Computed values

Crystal; Method; Refraction index; Birefringence magnitude; measured
γ-CuCl; r2SCAN, of the electrons alone, at long wavelengths; 2.121; 0.000; refractive index = 1.93 (cubic)